DFT results

a free-standing (111) film of 5 cation layers cut from non-polar orthorhombic (Pbcn) Hf0.5Zr0.5O2, indexed on a 4.9 × 5.7 × 5.2 Å cell, Hf and Zr in alternate planes, with 1 HF taken up on each face per 48 Å² cell by r²SCAN on r²SCAN+rVV10 geometries (remark: not checked against measurements) -> E_rel of the parent crystal (reference: bulk monoclinic P21/c) 107.4 meV per cation
polar o-phase (Pca21) HfO₂ (111) film with 10 layers of metal ions and vacuum on both sides, polar axis c, bare by r²SCAN+rVV10 (remark: not checked against measurements) -> E_rel of the parent crystal (reference: bulk monoclinic P21/c) 44.8 meV per cation, electron potential energy in vacuum outside the positive polar surface minus that outside the negative one -4.67 eV